First-principles data

the gas-phase dissociation OsOCl3⁻ → OsOCl2 + Cl⁻ was studied in ωB97M-V//ωB97X-D3(BJ) (remark: not checked against measurements), where its dissociation energy at 0 K equals 2.34 eV.
the unimolecular decomposition of the free CFCl2 cation to F + CCl2⁺ was studied in ωB97M-V//ωB97X-D3(BJ) (remark: not checked against measurements), where its dissociation energy at 0 K equals 5.22 eV.